Calculated properties

With TASK, we obtain for oxygen interstitial near the heterointerface of an amorphous HfO2 film on amorphous InGa3Zn2O8 (a-InGa3Zn2O8, 1.0 Å from interface 2, neighbours 1 Hf + 1 In + 2 O at q = +2, 2 Hf + 1 In at q = -2) (remark: one site in one model; the glass itself may hold the carrier; the same calculation in HSE06 missed its lab check) a Fermi level above the amorphous InGa3Zn2O8 VBM at which charge states +1 and 0 have equal formation energy of 0.29 eV. With TASK, we obtain for oxygen interstitial near the heterointerface of an amorphous Al2O3 film on amorphous InGa3Zn2O8 (0.8 Å deep in a-InGa3Zn2O8 from interface 1, 1 O + 1 Zn bonded in charge state +1, 1 Al + 1 Ga + 1 Zn bonded in charge state -2) (remark: one site in one model; a metastable level in HSE06; the glass itself may hold the carrier; includes a wider rearrangement of the stack; the defect moves or rebonds away from this site; not converged with the cell's size; its depth differs with its charge; the same calculation in HSE06 missed its lab check) a Fermi level above the amorphous InGa3Zn2O8 VBM at which charge states -1 and -2 have equal formation energy of 0.42 eV.